Calculated properties

SnGe (P63mc) / PBE (remark: doubtful) / electronic DOS in a window of about ±0.2 eV centered on the Fermi energy 0.035 states/eV per atom
4H-ZnS / PBEsol / hole eff. mass (directional harmonic avg.) 0.391 mₑ; vs experimental value: ZnS (phase not stated): hole mass = 0.59 m_e
W4S5Se3 (P3m1) / HSE06@PBE / calculated VBM–CBM gap 1.2 eV
Al2CaGe2 (P-3m1) / r2SCAN / electronic DOS in a window of about ±0.2 eV centered on the Fermi energy 0.065 states/eV per atom
TiO2(B), +1% strain applied along the [010] axis / GFN1-xTB (tight binding) / calculated minimum direct band gap 2.111 eV; vs experimental value: unstrained TiO2 (anatase, I41/amd): smallest direct gap = 3.5 eV
SiC2 (P-3m1), (0001) biaxial strain, ε = +0.5% / PET-OMAD-S (machine-learned potential) (remark: without LO-TO splitting) / highest-frequency Γ mode without LO–TO splitting 1146 cm-1
ordered Si0.5Ge0.25Sn0.25 (P3m1), uniaxial strain ∥ [11-20]: +2.25%, transverse dimensions constant / PBE / E_strain 4.565 meV per atom / uniaxial stress (tension positive) 2.631 GPa
Fe2K2As2O9 (P-1) / PBE+U / maximum site-projected spin moment 4.190 Bohr magnetons
CdPbS2 (Pmn21), with the lattice vectors of PbCdSe2 / WC / calculated VBM–CBM gap 1.1 eV
ordered Mg0.5Zn0.5O (Pmn21), (001) biaxial strain, ε = -0.5% / PBE+D3(BJ) / cell volume per atom 13 Å³ per atom
SnGa8GeO16 (P-1), (010) biaxial strain, ε = -3% / SCAN / calculated VBM–CBM gap 3.0 eV
InAuBaAs2 (P3m1), -1.5% strain applied along the [0001] axis / r2SCAN / calculated VBM–CBM gap 0.0 eV
Mg4TiSiO8 (P3m1) / PBEsol / hole eff. mass (directional harmonic avg.) 2.873 mₑ / G_Hill 56.81 GPa / Young's modulus E in the Hill approximation 146.5 GPa / elastic modulus C11 166.6 GPa / elastic modulus C12 75.90 GPa
Al2NiRu (P4/mmm), (001) biaxial strain, ε = +2% / PET-OMat-S (machine-learned potential) / lowest optical phonon frequency at Γ (imaginary shown as negative) 148.7 cm-1
β-Sn (I41/amd) / LDA (remark: doubtful) / ΔE relative to Pm-3m -50.17 meV per atom
In2Te3 (P3m1) / HSEsol / calculated VBM–CBM gap 0.0 eV; vs experimental value: In2Te3 (α, F-43m): band gap = 1.12 eV (300 K, electrical)